First-principles data

crystal & system & functional & remark & result \\
\hline
amorphous HfO₂ surface with an OH density of 6.7 nm⁻² & reaction Hf(NMe2)4 → HfC8H24N4(H)* (in which the surface's O-H bond parts, with what it took from the surface in brackets; Hf(NMe2)4 = tetrakis(dimethylamido)hafnium) at a full inhibitor layer of (diethylamino)trimethylsilane (bound by SiMe3(NEt2) + H* → SiC3H9* + C4H11N; 2.5 per nm²), less one molecule per cell,, 1.19 nm² cell & optB88-vdW//r²SCAN+rVV10 & not checked against measurements; a product has no bond to the surface, and might desorb; one patch of a glass that a learned potential made & reaction energy with the products still adsorbed, referenced to the separated reactants -1.12 eV \\
SiI₃OC(CH₃)(CHC(CH₃)(O))(a) fragmentation to acac(a) + SiI₃(a) on (011)-oriented PtSi with a terminating layer of Si (axes chosen so that b < a < c) & acac: acetylacetonate & optB88-vdW//rev-vdW-DF2 & not checked against measurements; a lower, chelated state may have been missed; a pose with a barely broken bond is lower & ΔrE for separately adsorbed species -0.21 eV \\
elementary step *CH₃NH₂ → *CH₃NH + *H over Sc/Si-terminated ScSi(010) (lattice parameters ordered c < a < b) & - & optB88-vdW//rev-vdW-DF2 & not checked against measurements; the program warned about an electronic state & ΔrE for separately adsorbed species -0.67 eV \\
Ru(10-11) surface step *Ru(acac)2 + *H → *Ru(acac) + *Hacac & Hacac: acetylacetone (enol), acac: acetylacetonate & RPBE//rev-vdW-DF2 & this method puts whole depositions too far uphill; close to its periodic image, so may depend on the cell's size & ΔrE for separately adsorbed species -0.05 eV \\
the reaction BH3* → BH2* + H* on Mo(110) precovered with 6.2 Br per nm² & 1.12 nm² cell & optB88-vdW//rev-vdW-DF2 & not checked against measurements & ΔrE for separately adsorbed species -0.24 eV \\
the reaction CH2NH2* → CH2NH* + H* on N/Ti-terminated TiN(100) & - & r²SCAN+rVV10//rev-vdW-DF2 & not checked against measurements & ΔrE for separately adsorbed species 0.83 eV \\
hydrogen loss from adsorbed (CH₃)₃CNH ((CH₃)₃CNH* → (CH₃)₃CN* + H*) on the Mo/Si-terminated (110) slab of tetragonal MoSi₂ & - & RPBE//rev-vdW-DF2 & not checked against measurements & ΔrE for separately adsorbed species -0.51 eV \\
trimethylsilylated α-cristobalite SiO₂(101) with 2.4 OSiMe3 and 2.4 OH per nm² & etch step (*O)Si(CH3)3 + FNO(g) → (*O)SiF(CH3)2 + CH3(NO)(g) (FNO replacing CH3), 1.63 nm² cell & ωB97M-V//r²SCAN+rVV10 with a CCSD(T) cluster correction & not checked against measurements; a structure isn't fully relaxed & energy of the adsorbed products relative to the separated reactants, before desorption -2.56 eV \\
glassy ZrSiO₄ & reaction Si-O + H2O → Si-OH + H-O of one molecule with one Si-O bond, mean over 3 typical bonds & PBE0-D3(BJ) on r²SCAN+rVV10 geometries & the same calculation in r2SCAN+rVV10 missed its lab check on reaction energies; a learned potential made the glass; the search is unsure in glasses with a metal; at some sites the attacked bond doesn't fully break & ΔrE relative to the infinitely separated molecule and glass, negative if exoergic 0.30 eV \\
the reaction Al(Me-amd)(CH3)* → Al(CH3)* + Me-amd* on Rh(111) & Me-amd: N,N'-dimethylacetamidinate & RPBE//rev-vdW-DF2 & this method puts whole depositions too far uphill & ΔrE for separately adsorbed species -0.11 eV \\
the reaction SiH2Cl2* → SiHCl2* + H* on Si-terminated C49-TiSi2(021) (axes a < c < b) & - & r²SCAN+rVV10//rev-vdW-DF2 & not checked against measurements & ΔrE for separately adsorbed species -1.17 eV \\
the reaction SiH2* → SiH* + H* on Ru/Si-terminated CsCl-type RuSi(110) & - & optB88-vdW//rev-vdW-DF2 & not checked against measurements & ΔrE for separately adsorbed species 0.20 eV \\